{"compound": "homogeneous gas-phase protolytic reaction between ReF6 and CH3OH producing Re(CH3O)F5 and HF", "method": "transition-state theory with Eckart tunneling on r²SCAN-D4//ωB97X-D3(BJ)", "remark": "the same calculation in ωB97M-V missed its lab check on rates; strong spin-orbit coupling is left out", "log10 of the high-pressure-limit rate constant (cm³ molecule⁻¹ s⁻¹) at 100 °C": -18.2, "log10 of the high-pressure-limit rate constant (cm³ molecule⁻¹ s⁻¹) at 200 °C": -17.4, "log10 of the high-pressure-limit rate constant (cm³ molecule⁻¹ s⁻¹) at 300 °C": -16.8, "log10 of the high-pressure-limit rate constant (cm³ molecule⁻¹ s⁻¹) at 400 °C": -16.4}
{"compound": "germanium telluride (GeTe)", "space_group": "R3m", "system": "cleavage along the (0001) plane, polar rhombohedral structure, cut between atomic planes 2.24 Å apart, with Ge outermost on one side and Te on the other", "method": "r²SCAN+rVV10 on r²SCAN geometries", "remark": "not checked against measurements; may depend on the slab's thickness", "unrelaxed work of separation (both surfaces combined) [J/m^2]": 0.843}